Simulation summary

* lithium orthogermanate (Cmcm, orthorhombic), Ge(Li), site 8e at 0.16 0 0: r2SCAN with HSE06 band edges (remark: further charges may be stable) number of singly occupied orbitals in the +3 charge state 0.00, number of singly occupied orbitals in the +1 charge state 0.00, number of singly occupied orbitals in the 0 charge state 1, number of singly occupied orbitals in the -1 charge state 0.00
* BaSrZn2 (R3m): r2SCAN+rVV10 lattice strain on going from bulk to free-standing monolayer 0.6 %, basal spacing of the crystal 8.10 Å, shortest interlayer contact distance d_min 4.74 Å
* Cu2InAlS4 (I-42m), F on S's site: r2SCAN with HSE06 band edges number of singly occupied orbitals in the +1 charge state 0.00, number of singly occupied orbitals in the 0 charge state 1, number of singly occupied orbitals in the -1 charge state 0.00
* STO (P4mm, tetragonal), O(i): r2SCAN with HSE06 band edges (remark: further charges may be stable; By its imaginary polar vibration the perfect crystal would distort at 0 K, and these numbers are for the undistorted form) (0/-2) thermodynamic transition level above the valence band edge 2.07 eV, (0/-2) thermodynamic transition level below the conduction band edge 1.29 eV